LaIr3Si2 (P6/mmm) by r2SCAN meta-GGA => mass per unit volume 12.70 g/cm³, N(EF) 0.25 per eV per atom
rock-salt ScS (Fm-3m) by r2SCAN+rVV10 => mass per unit volume 3.65 g/cm³, decomposition energy ΔEd (compound minus competing phases) 13 meV per atom, atomization energy per atom 5.78 eV/atom, N(EF) 0.51 per eV per atom; vs lab value: density 3.66 g/cm³ (x-ray)